First-principles data

According to HSE06 on r2SCAN geometries, an In atom (bonded to 5 O; 3.64 Å from the defect) at an O vacancy holding one H (charge +1; as H on metal; the missing O was bonded to 1 In, 1 Ga and 2 Zn; nearest metals Ga at 1.9 Å, In at 2.2 Å, Zn at 2.3 Å, Zn at 2.5 Å and Zn at 3.6 Å) in amorphous InGaZnO4 (cooled at 270 K/ps) (remark: such values missed their lab check, which had only other elements; a learned potential made the glass; includes a lasting rearrangement of the glass; the sign means little, as η is near 1) has a quadrupole coupling C_Q of ¹¹⁵In of -187 MHz.